Cu3Mg2CdP4 (space group P-42m) | DFT (LDA) (remark: doubtful: it includes the strain energy of another functional's geometry) | mixing enthalpy with respect to P-43m Cu3Cd3P4 and P-43m Cu3Mg3P4 1.819 meV atom⁻¹
copper magnesium cadmium phosphide (Cu3MgCd2P4) (space group P-42m, no. 111) | DFT (LDA) (remark: doubtful: it includes the strain energy of another functional's geometry) | mixing enthalpy with respect to P-43m Cu3Cd3P4 and P-43m Cu3Mg3P4 1.452 meV atom⁻¹